{"compound": "4H-SiC", "system": "O interstitial complexed with a Sc-on-Si substitution, 4H polytype, charge -1, Cs symmetry, atom: the defect's O, with 1 C, 1 Si and 1 Sc as neighbours", "method": "r²SCAN", "Einstein frequency along the stiffest axis (all other atoms fixed) [1/cm]": 1020, "single-atom vibrational frequency along the axis of intermediate stiffness with all other atoms frozen [1/cm]": 561, "lowest vibrational wavenumber from the single-atom partial Hessian (all other atoms frozen) [1/cm]": 226}
{"compound": "aluminum nitride (AlN)", "system": "interstitial N complexed with interstitial N, charge -2, Cs symmetry, atom: the defect's N with the shorter distance to its nearest N, with 1 N and 4 Al as neighbours", "method": "r²SCAN", "Einstein frequency along the stiffest axis (all other atoms fixed) [1/cm]": 895, "single-atom vibrational frequency along the axis of intermediate stiffness with all other atoms frozen [1/cm]": 702, "lowest vibrational wavenumber from the single-atom partial Hessian (all other atoms frozen) [1/cm]": 336}
{"compound": "cubic Y2O3", "system": "H interstitial complexed with a F-on-O substitution, charge 0, C1 symmetry, atom: the defect's H, with 4 Y and 6 O as neighbours", "method": "r²SCAN", "Einstein frequency along the stiffest axis (all other atoms fixed) [1/cm]": 1223, "single-atom vibrational frequency along the axis of intermediate stiffness with all other atoms frozen [1/cm]": 1104, "lowest vibrational wavenumber from the single-atom partial Hessian (all other atoms frozen) [1/cm]": 948}
{"compound": "bixbyite In2O3", "space_group": "#206", "system": "interstitial O complexed with a Sn-on-In substitution, charge +1, C1 symmetry, atom: the defect's O, with 1 O, 1 Sn and 1 In as neighbours", "method": "r²SCAN", "Einstein frequency along the stiffest axis (all other atoms fixed) [1/cm]": 718, "single-atom vibrational frequency along the axis of intermediate stiffness with all other atoms frozen [1/cm]": 528, "lowest vibrational wavenumber from the single-atom partial Hessian (all other atoms frozen) [1/cm]": 208}
{"compound": "gallium arsenide (GaAs)", "system": "As vacancy complexed with a Be-on-Ga substitution, charge +2, C3v symmetry, atom: the defect's Be, with 3 As as neighbours", "method": "r²SCAN", "Einstein frequency along the stiffest axis (all other atoms fixed) [1/cm]": 546, "single-atom vibrational frequency along the axis of intermediate stiffness with all other atoms frozen [1/cm]": 545, "lowest vibrational wavenumber from the single-atom partial Hessian (all other atoms frozen) [1/cm]": 305}
{"compound": "Ge", "system": "Li interstitial complexed with a substitutional In atom, at the measured lattice, charge 0, C3v symmetry, atom: the defect's Li, with 9 Ge and 1 In as neighbours", "method": "r²SCAN", "Einstein frequency along the stiffest axis (all other atoms fixed) [1/cm]": 364, "single-atom vibrational frequency along the axis of intermediate stiffness with all other atoms frozen [1/cm]": 327, "lowest vibrational wavenumber from the single-atom partial Hessian (all other atoms frozen) [1/cm]": 325}
{"compound": "bromellite (BeO)", "system": "H interstitial complexed with a H interstitial, charge 0, C3v symmetry, atom: the other of the defect's two H, with 1 H as neighbours", "method": "r²SCAN", "Einstein frequency along the stiffest axis (all other atoms fixed) [1/cm]": 3565, "single-atom vibrational frequency along the axis of intermediate stiffness with all other atoms frozen [1/cm]": 998, "lowest vibrational wavenumber from the single-atom partial Hessian (all other atoms frozen) [1/cm]": 995}
{"compound": "zinc blende BAs", "system": "C-on-As substitution complexed with a C-on-As substitution, charge 0, Cs symmetry, atom: the defect's C with the shorter distance to its nearest B, with 4 B as neighbours", "method": "r²SCAN", "remark": "the structure may be metastable in r2SCAN; a nearby empty level may soften the modes too much; further local modes may be missing", "Einstein frequency along the stiffest axis (all other atoms fixed) [1/cm]": 769, "single-atom vibrational frequency along the axis of intermediate stiffness with all other atoms frozen [1/cm]": 639, "lowest vibrational wavenumber from the single-atom partial Hessian (all other atoms frozen) [1/cm]": 509}